Simulation summary

compound & symmetry & case & functional & remark & ΔE$_{sub}$ [eV] \\
\hline
Pd$_{2}$InSb & P$\bar{6}$m2, No. 187 & gallium substituting for indium, 1 in 8 & PET-MAD-S 1.6 (machine-learned potential) & - & 0.16 \\
ilmenite-type ZnGeO3 & R-3 & Se substituting for Zn, 1 in 8 & HSE & - & 5.73 \\
MgRuIn$_{2}$ & Cmcm, No. 63 & osmium substituting for ruthenium, 1 in 6 & MACE-MPA-0 (machine-learned potential) & - & 0.84 \\
Zr$_{3}$TiTe$_{8}$ & - & bismuth substituting for tellurium (next to 1 Ti and 2 Zr) in a sheet, 1 in 24 & HSE & doubtful: it includes the strain energy of another functional's geometry & 1.75 \\
Zn$_{2}$SeTe & Pmm2, No. 25 & chlorine substituting for selenium (site 2 of 2), 1 in 6 & r²SCAN & - & 1.39 \\
Sr$_{4}$CaB$_{3}$N$_{6}$ & Im$\bar{3}$m, No. 229 & phosphorus substituting for nitrogen, 1 in 12 & SevenNet-l3i5 (machine-learned potential) & - & 1.66 \\
Ag2VAsO6 & P-1 & Ti substituting for V, 1 in 4 & r²SCAN+D3(BJ) & doubtful: it includes the strain energy of another functional's geometry & -0.42 \\
Hf$_{6}$VAs$_{2}$ & P31m, No. 157 & niobium substituting for hafnium (12-fold site), 1 in 18 & DFT-LDA & doubtful: it includes the strain energy of another functional's geometry & 0.08 \\
MgAl$_{2}$Se$_{4}$ & I$\bar{4}$, No. 82 & iodine substituting for selenium, 1 in 20 & PET-OMat-S+D3(BJ) (machine-learned potential) & - & 0.83 \\
Sc$_{3}$SnN$_{2}$ & P6$_{3}$/mmc, No. 194 & oxygen substituting for nitrogen, 1 in 12 & SevenNet-l3i5 (machine-learned potential) & - & -2.33 \\
L12 TiAl3 & Pm-3m & Pt substituting for Al, 1 in 24 & PET-OMat-S (machine-learned potential) & - & -2.18 \\
Ag4CuIn & P4/mmm & Au substituting for Ag (13-fold site), 1 in 16 & r²SCAN & - & -0.36 \\
MgCd5SeTe5 & Pm & P substituting for Se, 1 in 4 & DFT-LDA & doubtful: it includes the strain energy of another functional's geometry & 1.93 \\
MgCd$_{5}$S$_{6}$ & R3, No. 146 & copper substituting for cadmium (site 3 of 3), 1 in 20 & HSE & - & 1.84 \\
Zr5Al3N & P63/mcm & P substituting for N, 1 in 4 & r²SCAN & - & 1.32 \\
CuPS$_{3}$ & P4$_{2}$/mnm, No. 136 & selenium substituting for sulfur (2-fold site), 1 in 24 & GAM & doubtful: it includes the strain energy of another functional's geometry & 0.32 \\
Na$_{3}$Ca$_{2}$TaO$_{6}$ & Fddd, No. 70 & chlorine substituting for oxygen (site 1 of 2), 1 in 12 & r²SCAN+rVV10 & - & 4.07 \\
Ba$_{2}$CuSi$_{2}$O$_{7}$ & P$\bar{4}$2$_{1}$m, No. 113 & nitrogen substituting for oxygen (site 1 of 3), 1 in 28 & GGA-PBEsol & - & 4.90 \\
Co$_{2}$P$_{2}$O$_{7}$ (dicobalt diphosphate) & C2/m, No. 12 & bismuth substituting for cobalt, 1 in 6 & r²SCAN & - & 1.11 \\
Ti5Al2C2N & R-3m & Nb substituting for Ti (next to 3 C), 1 in 20 & vdW-DF-cx & doubtful: it includes the strain energy of another functional's geometry & 0.39 \\
Pb4S2SeTe & Pmm2 & Bi substituting for Te, 1 in 4 & r²SCAN & doubtful & 1.49 \\
Mg$_{3}$La$_{4}$ & Cmmm, No. 65 & tin substituting for magnesium, 1 in 12 & GGA-PBEsol & - & -1.70 \\
orthorhombic stannous sulfide & Pnma, No. 62 & cobalt substituting for tin, 1 in 16 & HSE & - & -0.02 \\
BeZnS$_{2}$ & P$\bar{4}$m2, No. 115 & tellurium substituting for sulfur, 1 in 16 & r²SCAN+D3(BJ)-ATM & - & 1.88 \\